Calculated properties

- orthorhombic Al2AuCa (Cmcm): PET-MAD-S 1.6 (machine-learned potential) lowest optical phonon at the zone centre (negative if imaginary) 79.78 cm⁻¹
- triclinic RaI4 (P-1): DFT (PBEsol) lowest optical phonon at the zone centre (negative if imaginary) 23.39 cm⁻¹
- monoclinic Ba3NF3 (P21/m): DFT (PBEsol) lowest optical phonon at the zone centre (negative if imaginary) 38.07 cm⁻¹
- trigonal VTaN (P3m1): DFT (PBEsol) lowest optical phonon at the zone centre (negative if imaginary) 172.1 cm⁻¹